At the LAK on r²SCAN geometries level, a Zn atom (bonded to 4 O; 3.86 Å from the defect) at interstitial H (charge -1; as H on metal; nearest metals Zn at 1.6 Å, Zn at 1.7 Å, Ga at 3.7 Å, In at 3.8 Å and Zn at 3.9 Å) in underdense amorphous InGaZnO4 of density 4.75 g/cm³ (remark: such values missed their lab check; a learned potential made the glass; usually not the lowest form at this charge; includes a lasting rearrangement of the glass) shows an electric quadrupole interaction constant C_Q(⁶⁷Zn) of -21.4 MHz.